vdW-DF3-opt1 run on Ti₃MoRh₂ in P4/mmm, (110)-oriented surface, film thickness 4.4 Å (remark: doubtful) finished: D(E) averaged from about 0.2 eV below to about 0.2 eV above E_F = 1.195 states/eV per atom
LDA run on BaAsF in Cmcm, (001)-oriented surface, film thickness 4.3 Å finished: D(E) averaged from about 0.2 eV below to about 0.2 eV above E_F = 0.999 states/eV per atom
HSE run on cerium disilicide (CeSi₂) in I4₁/amd, (110)-oriented surface, film thickness 7.1 Å finished: D(E) averaged from about 0.2 eV below to about 0.2 eV above E_F = 0.717 states/eV per atom
MS1 run on FePt₄Pd₄ in I4/mmm, (110)-oriented surface, film thickness 11.6 Å finished: D(E) averaged from about 0.2 eV below to about 0.2 eV above E_F = 1.008 states/eV per atom, spin polarization near E_F = -5.74 %, largest local magnetic moment (spin contribution) = 3.508 μ_B
optPBE-vdW run on CeCuOTe in P4/nmm, (100)-oriented surface, film thickness 12.1 Å finished: D(E) averaged from about 0.2 eV below to about 0.2 eV above E_F = 1.398 states/eV per atom, spin polarization near E_F = 97.75 %, largest local magnetic moment (spin contribution) = 0.913 μ_B
GGA-PBEsol run on IrRh in Pmmn, (110) surface, 11.0 Å film finished: D(E) averaged from about 0.2 eV below to about 0.2 eV above E_F = 1.251 states/eV per atom
r²SCAN run on Zr2TaC2N in P3m1, (11-20) surface, 6.5 Å film finished: D(E) averaged from about 0.2 eV below to about 0.2 eV above E_F = 0.405 states/eV per atom
r2SCAN+rVV10 run on FeNiSe₄ in C2/m, 2D sheet, 1 ML finished: D(E) averaged from about 0.2 eV below to about 0.2 eV above E_F = 0.343 states/eV per atom, spin polarization near E_F = -58.93 %, largest local magnetic moment (spin contribution) = 1.982 μ_B
r²SCAN run on CrPdP, (10-10)-cut slab, ~11 Å thick, outermost Cr replaced by W finished: D(E) averaged from about 0.2 eV below to about 0.2 eV above E_F = 0.504 states/eV per atom, spin polarization near E_F = 15.43 %, largest local magnetic moment (spin contribution) = 3.384 μ_B
GGA-PBEsol run on Y4SiAs2Se in I-4m2, (100) surface, 5.7 Å film finished: D(E) averaged from about 0.2 eV below to about 0.2 eV above E_F = 0.095 states/eV per atom
r2SCAN+D3(BJ)-ATM run on CaCuAl in Pnma, (100) surface, 3.5 Å film (remark: doubtful) finished: D(E) averaged from about 0.2 eV below to about 0.2 eV above E_F = 0.526 states/eV per atom
GGA-PBEsol run on TaNb₄ in I4/m, (001)-oriented surface, film thickness 4.9 Å finished: D(E) averaged from about 0.2 eV below to about 0.2 eV above E_F = 0.850 states/eV per atom